DFT results

FeCo7 (Im-3m) | r2SCAN | formation energy -0.05 eV per atom
intermetallic ThNi2Al (Pmma) | r2SCAN | shear modulus 39 GPa | Young's modulus 104 GPa
stannite-type CuZn2InSe4 | r2SCAN | formation energy -0.70 eV per atom
scheelite-type AgTcO4 (I41/a) | r2SCAN | shear modulus 14 GPa | Young's modulus 37 GPa